Simulation summary

With HSE06 on r2SCAN+rVV10 geometries, we obtain for a free-standing (001) film of 6 cation layers cut from monoclinic (P21/c) Hf0.5Zr0.5O2 (Hf and Zr in alternate planes, with 2 × (O replaced by NH) on each face per 27 Å² cell) (remark: not checked against measurements; sensitive to the arrangement of H) a magnitude of the difference between its faces' vacuum levels of 0.44 eV and a change in ionisation energy from the bare film (from the bulk band edge, mean of both faces) of -1.73 eV.
With r2SCAN+rVV10, we obtain for a freestanding ZrO$_2$ membrane with (011) faces and 8 cation layers, derived from the monoclinic P21/c polymorph (5 H$_2$O adsorbed on each surface per 38 Å² cell) (remark: not checked against measurements; some molecules are loosely bound and turn easily; sensitive to the arrangement of H) a magnitude of the difference between its faces' vacuum levels of 0.00 eV and a change in ionisation energy from the bare film (from the bulk band edge, mean of both faces) of -0.43 eV.
With r2SCAN+rVV10, we obtain for a free-standing (001) film of 8 cation layers cut from tetragonal (P42/nmc) HfO2 (indexed on a 3.6 × 3.6 × 5.2 Å cell, with 2 H2O taken up on each face per 25 Å² cell) (remark: not checked against measurements; it may have no barrier to the lower form; sensitive to the arrangement of H; only metastable) a magnitude of the difference between its faces' vacuum levels of 0.00 eV and a change in ionisation energy from the bare film (from the bulk band edge, mean of both faces) of -1.59 eV.